DFT results

Mg₆O₅S [P2/m, No. 10] | PBEsol (remark: doubtful) | hole eff. mass (directional harmonic avg.): 0.551 m0
Sr₂SeSO₂ [Cc, No. 9], (001)-plane biaxial strain: +3% | PBE+D4 | hole eff. mass (directional harmonic avg.): 2.711 m0 | energy relative to the unstrained structure: 10.98 meV atom⁻¹ | average in-plane stress (tensile positive): 2.541 GPa
GeHfO₃ [I4/m, No. 87], P = 0.5 GPa | PBE (remark: doubtful) | hole eff. mass (directional harmonic avg.): 1.566 m0
InScO₃ [R32, No. 155] | r2SCAN | hole eff. mass (directional harmonic avg.): 1.420 m0
ordered W₀.₇₅Mo₀.₂₅S₂ [Pmm2, No. 25] | GFN1-xTB (tight binding) | hole eff. mass (directional harmonic avg.): 0.754 m0
HfTi3O8 [Immm], +3.6% biaxial strain in the (001) plane | PBE | hole eff. mass (directional harmonic avg.): 2.410 m0 | energy relative to the unstrained structure: 46.11 meV atom⁻¹ | average in-plane stress (tensile positive): 17.30 GPa
Pb3HfTi2O9 [Cmmm], at 8 GPa | optB88-vdW | hole eff. mass (directional harmonic avg.): 0.448 m0
TiLi₄O₄ [Cmcm, No. 63], uniaxial strain ε = +1% along [001] | PBE+U (remark: doubtful) | hole eff. mass (directional harmonic avg.): 2.071 m0
MoSSe [P-6m2], -0.75% biaxial strain in the (0001) plane | LDA | hole eff. mass (directional harmonic avg.): 0.869 m0 | energy relative to the unstrained structure: 1.816 meV atom⁻¹ | average in-plane stress (tensile positive): -2.047 GPa
Ba2S3 [I41md] | vdW-DF-cx | hole eff. mass (directional harmonic avg.): 1.201 m0
CuPt-ordered InGaP2 [R3m], +1.5% uniaxial strain along [0001], other dimensions held | WC | hole eff. mass (directional harmonic avg.): 0.141 m0
GaAlLa₂O₆ [R3̄, No. 148] | PBE (remark: doubtful) | hole eff. mass (directional harmonic avg.): 1.671 m0